formula, symmetry, case, theory, remark, result
SnSi6C, Pm, -1.5% biaxial strain in the (100) plane, r2SCAN, doubtful, lowest optical phonon at the zone centre (negative if imaginary) -35.05 cm⁻¹
Pb7C3, Imm2, -, r²SCAN+rVV10+SOC, -, volume 25.6 Å³ per atom
Sc2SiGe, Amm2, +2.25% shear strain between [010] and [001], r2SCAN, -, lowest optical phonon at the zone centre (negative if imaginary) 152.5 cm⁻¹
BaMgAg2Si, I-4m2, -, AM05, -, density of states within about 0.2 eV of the Fermi level 0.411 states/eV per atom